{"formula": "superlattice built from repeated rutile TiO₂/ZrO₂ (110) bilayers", "case": "1 and 1 cation planes in turn, stress-free, space group Pc, the ideal rutile cell's axes a ≤ b", "xc": "r2SCAN+rVV10", "remark": "this method missed its lab check; the cell is polar, so this may be a frozen ferroelectric's response; undoped rutile TiO2 comes out much too soft", "ω_soft (E ∥ a) [cm^-1]": 177, "soft-mode frequency (E ∥ b) [cm^-1]": 177, "polar soft-mode frequency ωSM along c [cm^-1]": 38, "a-axis soft-mode contribution normalized to the a-axis ionic dielectric constant": 0.46, "proportion of the ionic dielectric response along b arising from the soft phonon": 0.46, "proportion of the ionic dielectric response along c arising from the soft phonon": 0.11}